Calculated properties

covellite CuS in P6₃/mmc, Se(S) (5-fold site), 1-in-18 replacement; MACE-MPA-0 (machine-learned potential); substitution energy E_sub: 0.38 eV
CaPd₂Ge₂ in I4/mmm, Sr(Ca), 1-in-5 replacement; WC (remark: doubtful: it includes the strain energy of another functional's geometry); substitution energy E_sub: -0.07 eV